At the DFT (LDA) level, Li2Lu2Pd2PbSi [R3m] shows a mean electron mass of 0.37 electron masses.

At the rMGGAC level, CdSbI [P2_1/m] shows a mean electron mass of 0.24 electron masses.